formula  symmetry  case  theory  calculated smallest valence-to-conduction band gap at the same k-point [eV]
InMgO6ScSi  R3, no. 146  on the lattice of MgAlInSiO6  HSE06 hybrid DFT  5.699